According to B1WC, NiPtF6 in R-3 has a calculated band gap Eg of 3.69 eV.